Computed values

Crystal, Functional, Result
cubic AlAs(110) on top of hexagonal K3Bi(10-10), r2SCAN+rVV10, work of separation (WoS) 0.624 J/m2; minimum atom–atom distance between film and substrate 2.81 angstrom; interface dipole Δ 1.98 eV
cubic V(110) on top of cubic Lu2O3(110), r2SCAN+rVV10, minimum atom–atom distance between film and substrate 1.91 angstrom; interface dipole Δ 3.41 eV
hexagonal BeO(10-10) on top of tetragonal Bi2O2Te(103), r2SCAN+rVV10, work of separation (WoS) 1.15 J/m2; minimum atom–atom distance between film and substrate 1.65 angstrom; interface dipole Δ 0.507 eV
cubic Cu3TaTe4(100) covered by hexagonal InGaO3(11-20), r2SCAN+rVV10 with HSE06 band edges, valence band offset ΔEv (positive if lower in Cu3TaTe4) -1.94 eV; conduction band offset ΔEc (positive if lower in Cu3TaTe4) -0.281 eV